Zn2Ge2N3Cl3 in R3 | HSE06@PBE | calculated direct band gap 2.485 eV